DFT results

Task: estimate the r2SCAN result for ZnMnNdGe₂ (space group #119) (remark: 4f moments left out; the magnetic order is undecided).
Answer: net spin moment 0.71 μB/atom